[r²SCAN+rVV10 shifted to the HSE06 gap] indium(II) sulfide [#194]: ordinary-ray index of refraction at a wavelength of 589 nm = 2.72, refractive index at 589 nm for light polarized along c = 2.93
[r²SCAN+rVV10 shifted to the HSE06 gap] AgPb2BrCl4 [#12]: n at 589 nm along the indicatrix axis 28° from the crystallographic c axis = 2.20, refractive index at 589 nm in a direction 49° from the a axis = 2.33, nb(589 nm) = 2.35
[r²SCAN shifted to the HSE06 gap] CeMg2H7 [#92]: ordinary-ray index of refraction at a wavelength of 589 nm = 2.15, refractive index at 589 nm for light polarized along c = 2.18
[r²SCAN shifted to the HSE06 gap] PbCd(BO3)2 [#148]: ordinary-ray index of refraction at a wavelength of 589 nm = 2.07, refractive index at 589 nm for light polarized along c = 1.91
[r²SCAN shifted to the HSE06 gap] melilite-type Na2ZnV2O7: ordinary-ray index of refraction at a wavelength of 589 nm = 1.86, refractive index at 589 nm for light polarized along c = 1.90
[r²SCAN+rVV10 shifted to the HSE06 gap] Cs2Cu2HfTe4 [C222]: n (E ∥ a, λ = 589 nm) = 2.81, nb(589 nm) = 2.65, refractive index at 589 nm for light polarized along c = 2.80
[r²SCAN+U shifted to the HSE06 gap] NaMn(CO3)(PO4) [P21]: refractive index at 589 nm in a direction 13° from the a axis = 1.77, nb(589 nm) = 1.79, n at 589 nm along the indicatrix axis 15° from the crystallographic c axis = 2.02
[r²SCAN+rVV10 shifted to the HSE06 gap] Na4Cd3(CO3)4(OH)2 [#14]: nb(589 nm) = 1.60, refractive index at 589 nm nearly normal to the bc plane = 1.69, n at 589 nm along the indicatrix axis 9° from the crystallographic c axis = 1.70